Simulation summary

| Crystal | Space group | System | experiment | Method | Remark | Result |
|---|---|---|---|---|---|---|
| Ga2Y2Sc3N7 | R3m, No. 160 | - | - | GGA-PBEsol | - | hole effective mass mh* harmonically averaged over directions 0.559 mₑ |
| CsAuSe2 | P4/mbm | - | - | AK13 | doubtful | hole effective mass mh* harmonically averaged over directions 1.682 mₑ |
| C6N4 | P2_1/c, No. 14 | - | - | GLLB-SC | doubtful | hole effective mass mh* harmonically averaged over directions 2.297 mₑ |
| C4H3BrN2 | P21/c | at 2 GPa | - | rVV10 | - | hole effective mass mh* harmonically averaged over directions 1.587 mₑ |
| Mg2C3 | Pnnm | at 12 GPa | - | r²SCAN+rVV10 | - | hole effective mass mh* harmonically averaged over directions 1.144 mₑ; median optical transition energy E_med 5.236 eV |
| AgAs2BiSe6 | - | free-standing 2D crystal | - | revTPSS | - | hole effective mass mh* harmonically averaged over directions 0.306 mₑ |
| LiCdI3 | C2/m | - | - | r²SCAN+D3(BJ) | - | hole effective mass mh* harmonically averaged over directions 0.817 mₑ |
| ordered SnSe0.5Te0.5 | Cm, No. 8 | uniaxial [100] strain of +1%, laterally clamped | - | r²SCAN+rVV10 | - | hole effective mass mh* harmonically averaged over directions 0.178 mₑ; strain energy 0.460 meV per atom; uniaxial stress σ (positive in tension) 0.525 GPa |
| BiGaTeO6 | P312 | - | - | GGA-PBEsol | - | hole effective mass mh* harmonically averaged over directions 0.618 mₑ; Hill-averaged shear modulus GH 64.56 GPa; Hill Young's modulus EH 168.6 GPa; elastic tensor component C11 263.7 GPa; elastic tensor component C12 125.5 GPa |
| MoSe2 | P-6m2, No. 187 | - | MoSe2 (phase not stated): hole mass = 0.67 m_e (monolayer, spin-resolved, lighter of two spin-split valence bands) | SOGGA11 | - | hole effective mass mh* harmonically averaged over directions 1.216 mₑ |
| C46H44N6O2 | P-1, No. 2 | - | - | SCC-DFTB+LJ (tight binding) | doubtful | hole effective mass mh* harmonically averaged over directions 6.558 mₑ |
| CH7F5N6O2S | P-1, No. 2 | 3 GPa | - | mBEEF | doubtful | hole effective mass mh* harmonically averaged over directions 6.659 mₑ |
| Sn6H16O4P2 | P-1, No. 2 | - | - | rVV10 | - | hole effective mass mh* harmonically averaged over directions 1.427 mₑ; Hill-averaged shear modulus GH 4.02 GPa; Hill Young's modulus EH 10.87 GPa; Poisson's ratio from the Hill-averaged bulk and shear moduli 0.350 |
| SrKP | P4/nmm, No. 129 | - | - | LAK | - | hole effective mass mh* harmonically averaged over directions 1.044 mₑ; median optical transition energy E_med 4.143 eV |
| SnGeS3 | P2_1/c, No. 14 | - | - | r²SCAN+rVV10 | - | hole effective mass mh* harmonically averaged over directions 0.709 mₑ |
| AlBN2 | R3m, No. 160 | lattice fixed to that of GaBN2 | - | GGA-PBEsol | doubtful | hole effective mass mh* harmonically averaged over directions 0.664 mₑ |